{"formula": "a 5-layer stack of WSe2 in AbA BcB AbA BcB CaC stacking", "case": "sites lettered from the bottom, anions in capitals", "xc": "rev-vdW-DF2 with spin-orbit coupling", "remark": "not checked against measurements", "conduction band minimum relative to the vacuum above (at 0.56 of the way from Γ to K) [eV]": -4.196, "share of the conduction band minimum on layer 1 from the bottom [%]": 11, "share of the conduction band minimum on layer 2 from the bottom [%]": 23, "share of the conduction band minimum on layer 3 from the bottom [%]": 40, "share of the conduction band minimum on layer 4 from the bottom [%]": 21, "share of the conduction band minimum on layer 5 from the bottom [%]": 5}
{"formula": "5-layer stack of WS2 in AbA CaC BcB AbA BaB stacking", "case": "sites labeled bottom to top, uppercase for anions and lowercase for cations", "xc": "rev-vdW-DF2 with spin-orbit coupling", "remark": "not checked against measurements", "conduction band minimum relative to the vacuum above (at 0.53 of the way from Γ to K) [eV]": -4.340, "share of the conduction band minimum on layer 1 from the bottom [%]": 2, "share of the conduction band minimum on layer 2 from the bottom [%]": 10, "share of the conduction band minimum on layer 3 from the bottom [%]": 30, "share of the conduction band minimum on layer 4 from the bottom [%]": 47, "share of the conduction band minimum on layer 5 from the bottom [%]": 10}
{"formula": "5-layer stack of BN in Ab Ba Cb Bc Cb stacking", "case": "sites labeled bottom to top, uppercase for anions and lowercase for cations", "xc": "rev-vdW-DF2 with spin-orbit coupling", "remark": "not checked against measurements", "conduction band minimum relative to the vacuum above (at M) [eV]": -1.882, "share of the conduction band minimum on layer 1 from the bottom [%]": 25, "share of the conduction band minimum on layer 2 from the bottom [%]": 41, "share of the conduction band minimum on layer 3 from the bottom [%]": 24, "share of the conduction band minimum on layer 4 from the bottom [%]": 9, "share of the conduction band minimum on layer 5 from the bottom [%]": 2}
{"formula": "a 5-layer stack of MoS2 in AbA BaB AcA BaB AbA stacking", "case": "sites lettered from the bottom, anions in capitals", "xc": "HSE06 on r²SCAN+rVV10 geometries", "remark": "not checked against measurements", "conduction band minimum relative to the vacuum above (at K) [eV]": -4.218, "share of the conduction band minimum on layer 1 from the bottom [%]": 0.00, "share of the conduction band minimum on layer 2 from the bottom [%]": 50, "share of the conduction band minimum on layer 3 from the bottom [%]": 0.00, "share of the conduction band minimum on layer 4 from the bottom [%]": 50, "share of the conduction band minimum on layer 5 from the bottom [%]": 0.00}